Calculated properties

With HSE06, we obtain for a Mg_Hf-W_Hf pair in monoclinic HfO2 (charge -2, spin 1, about C1 symmetry, nucleus: Hf with 7 O at 2.04 to 2.24 Å, 3.42 Å from the atom with the most spin) (remark: hardly checked against measurements for such a metal; the isotropic part lacks core polarization) a principal ¹⁷⁷Hf hyperfine value (smallest in size) of 4.90 MHz, a principal ¹⁷⁷Hf hyperfine value (middle in size) of 5.20 MHz and a principal ¹⁷⁷Hf hyperfine value (largest in size) of 5.57 MHz.